DFT results

[r²SCAN+rVV10] hydrogenated a-SiCN containing 39 atom % H (Si36N22C28H54 supercell), reaction Si-H + CH3OH → Si-OCH3 + H2 of one molecule with one Si-H bond, attack at Si with 1 H, 1 N and 2 C nearest neighbors, breaking a typical 1.5 Å bond to H, itself attached to 1 Si (remark: the glass is a bond-switching model): zero-point correction to the energy of the molecule beside the bond before it reacts (relative to the free gas and the empty glass) = 0.03 eV, zero-point correction to the transition-state energy (relative to the free gas and the empty glass) = -0.05 eV, zero-point correction to the reaction energy (from the free gas and the empty glass, with the by-product removed to the gas) = -0.19 eV
[r²SCAN+rVV10] organosilicate glass (SiCOH) with two methyl groups to three Si (modelled as Si27C18O45H54), reaction Si-O + H2 → Si-H + H-O of one molecule with one Si-O bond, at one 1.64 Å bond picked as typical, with the attacked Si bonded to 3 O and 1 C, and the leaving O to 2 Si at an angle of 138° to the bond (remark: the glass is a bond-switching model): zero-point correction to the energy of the molecule beside the bond before it reacts (relative to the free gas and the empty glass) = 0.05 eV, zero-point correction to the transition-state energy (relative to the free gas and the empty glass) = 0.12 eV, zero-point correction to the reaction energy (from the free gas and the empty glass) = 0.23 eV